Simulation summary

Pt(110)/ML ZrSe<sub>3</sub> contact | r²SCAN+rVV10 (remark: the sheet didn't stay whole) | energy per unit area to separate the interface into unrelaxed slabs: 2.21 J m-2 | vertical separation d<sub>z</sub> at the interface: 2.40 Å | work function Φ of the contact: 5.61 eV | E<sub>vac</sub>(with sheet) − E<sub>vac</sub>(without sheet): -0.617 eV
Ta<sub>2</sub>Se/ML SnS<sub>2</sub> contact | r²SCAN+rVV10 | energy per unit area to separate the interface into unrelaxed slabs: 0.361 J m-2 | vertical separation d<sub>z</sub> at the interface: 3.20 Å | work function Φ of the contact: 3.77 eV | E<sub>vac</sub>(with sheet) − E<sub>vac</sub>(without sheet): 1.38 eV